Task: estimate the PET-OMAD-S (machine-learned potential) result for Ca4S3O in Pm-3m (remark: doubtful: the cell and its end members may not have kept one structure).
Answer: energy of mixing from CaS and CaO in the Fm-3m structure 178.4 meV/atom